Calculated properties

Q: What does r2SCAN+rVV10 give for Sn5SbTe4 (I4/mmm)?
A: The intraband plasma frequency for a-axis polarisation is 3.31 eV, the b-axis plasma energy ħω_p is 3.31 eV, the Drude plasma frequency for E ∥ c is 2.46 eV and the ω_p (maximum over directions) is 3.31 eV.

Q: What does r2SCAN+rVV10 give for Li4Ba3Bi4 (Immm)?
A: The intraband plasma frequency for a-axis polarisation is 1.17 eV, the b-axis plasma energy ħω_p is 1.92 eV, the Drude plasma frequency for E ∥ c is 0.56 eV and the ω_p (maximum over directions) is 1.92 eV.